First-principles data

TaVCo₂Ni₂Si₆ [Pm], (2,2) superlattice by PBEsol → heat of formation -0.52 eV/atom
Sc₃TiNiPt [Pmma], (2,2) superlattice by HSE06 → density of states within about 0.4 eV of the Fermi energy 0.583 states/eV per atom
Ti₂WAl₂Ga [C2/m] by rMS-RPBEl → heat of formation -0.27 eV/atom
Pt₂Cu₃Ag₃ [R3̄m], (2,2) superlattice by r2SCAN → mass density 12.76 g cm⁻³, average nearest-neighbor distance 2.634 angstrom, lattice constant a 5.546 angstrom, cell parameter along the c axis 26.52 angstrom, average nearest-neighbor distance around Cu (CN = 12) 2.702 angstrom, average nearest-neighbor distance around Ag (CN = 12) 2.803 angstrom